Computed values

Q: What does PET-OMAD-S+D3(BJ) (machine-learned potential) give for tetragonal Ba₂Ca₄P₂SbAs in I4mm?
A: The cell volume per atom is 35 Å^3/atom.

Task: estimate the r²SCAN result for rhombohedral cobalt monosilicide in R-3m.
Answer: mean density of states in a window of roughly ±0.2 eV centred on EF 0.704 states/eV per atom, mean Fermi speed 3.744 10⁵ m/s, direction-averaged Drude plasma frequency 5.542 eV and mean ρ0 × λ over crystal directions 7.577 10⁻¹⁶ Ω m²

Q: What does GW (G₀W₀@PBEsol) give for rhombohedral Cs₃Li₃P₂ in R-3m (in the Cs₃Li₃As₂ lattice)?
A: The theoretical smallest direct gap is 2.316 eV.

Task: estimate the r²SCAN result for tetragonal Cu₂ZnPbSe₄ in I-4.
Answer: lowest optical-branch frequency at the BZ center (negative for an imaginary mode) 58.21 cm⁻¹, average κL at 300 K 4.944 W/mK, lattice thermal conductivity κ⊥ (normal to c) at 300 K 4.997 W/mK, c-axis κ_lat at 300 K 4.836 W/mK and directionally averaged lattice thermal conductivity at 300 K without isotope scattering 4.983 W/mK

Q: What does PBEsol give for rhombohedral InSbO₃ in R3m (pressurized to 4.5 GPa)?
A: The εs is 11.

Task: estimate the PBEsol result for tetragonal NiCu₂Al in P4/mmm.
Answer: electrical resistivity at 300 K 7 μΩ cm

Q: What does AM05 give for monoclinic K₂YBiTe₄ in P2/m?
A: The E_f is -1.0 eV per atom.

Task: estimate the PBEsol result for monoclinic BaAgBiTe₃ in P2₁/m (in the BaAgBiSe₃ lattice).
Answer: theoretical band gap 0.9 eV

Q: What does PET-OMAD-S (machine-learned potential) give for cubic Au₄In₇Pd in P-43m?
A: The cell volume per atom is 22 Å^3/atom.

Q: What does r²SCAN+rVV10 give for rhombohedral GeVTe₃ in R-3 (in the GeCrTe₃ lattice)?
A: The average nearest-neighbor distance is 2.582 Å and the ⟨d⟩ from the V site to its 6 NNs is 2.799 Å.

Q: What does PBEsol give for AuSn2Sb in R-3m?
A: The bulk modulus B is 71 GPa.

Q: What does r²SCAN give for monoclinic Zn₄TaNbN₆ in Cm?
A: The average distance between Ta and its 4 nearest neighbours is 1.948 Å and the average distance between Nb and its 4 nearest neighbours is 1.954 Å.

Q: What does PBEsol give for cubic NbNiCo₄ in F-43m?
A: The total magnetic moment per atom is 0.6 μB per atom.

Q: What does HSE06 give for cubic TiV₄W in F-43m (under biaxial strain of +2% in the (001) plane, other dimensions fixed)?
A: The theoretical band gap is 0.0 eV.

Q: What does LDA give for Cd2SiO4 in Pbam (remark: doubtful: it includes the strain energy of another functional's geometry)?
A: The E_f is -2.0 eV per atom.

Q: What does rVV10 give for rhombohedral ZnSb₂Se in R3m?
A: The bulk modulus B is 33 GPa.